DFT results

[optB88-vdW] Pd3Cu3Sn2 [R-3m]: density of states within about 0.2 eV of the Fermi energy = 0.348 states/eV per atom
[GGA-PBE] CeCu2Ge2 [I4/mmm] (remark: doubtful): density of states within about 0.2 eV of the Fermi energy = 1.258 states/eV per atom, degree of spin polarisation around E_F = 72.51 %
[GGA-PBE] GeSi3C3Sn [Cm], +1% biaxial strain in (100), no Poisson relaxation: density of states within about 0.2 eV of the Fermi energy = 0.129 states/eV per atom, strain energy per atom = 2.846 meV per atom, mean in-plane stress (negative in compression) = 3.318 GPa
[optB88-vdW] Cs [Im-3m]: density of states within about 0.2 eV of the Fermi energy = 0.969 states/eV per atom, mean magnitude of the group velocity on the Fermi surface = 6.347 10⁵ m/s
[DFT-LDA] SrRuO3 [I4/mcm], +2.4% uniaxial strain along [110]: density of states within about 0.2 eV of the Fermi energy = 0.829 states/eV per atom, degree of spin polarisation around E_F = -15.77 %, largest single-site spin moment (m_max) = 0.353 μ_B, strain energy per atom = 2.723 meV per atom, uniaxial stress (tension positive) = 3.601 GPa; vs experiment: unstrained SrRuO3 (perovskite, Pnma): ordered moment = 1.4 μB (for Ru, neutron diffraction)
[r²SCAN+rVV10] η-Hf3N2: density of states within about 0.2 eV of the Fermi energy = 0.261 states/eV per atom
[rev-vdW-DF2] Pd2Si [P63/mmc], 16 GPa: density of states within about 0.2 eV of the Fermi energy = 0.415 states/eV per atom
[GGA-PBE] La3AlC [Pm-3m], lattice fixed to that of La3InC: density of states within about 0.2 eV of the Fermi energy = 0.782 states/eV per atom
[GGA-PBEsol] 6R-CaSi2 [R-3m]: density of states within about 0.2 eV of the Fermi energy = 0.176 states/eV per atom
[GGA-PBE] GeTaCSn [P3m1]: density of states within about 0.2 eV of the Fermi energy = 0.497 states/eV per atom, mean magnitude of the group velocity on the Fermi surface = 4.473 10⁵ m/s
[rSCAN] CrMoN2 [P3m1], +2.25% shear, axes [11-20] and [0001] (remark: doubtful): density of states within about 0.2 eV of the Fermi energy = 0.543 states/eV per atom
[GGA-PBEsol] TaSiC2 [P63mc]: density of states within about 0.2 eV of the Fermi energy = 0.340 states/eV per atom